- PbHfO2S [P4/mmm]: r2SCAN atomic volume 17.2 Å^3/atom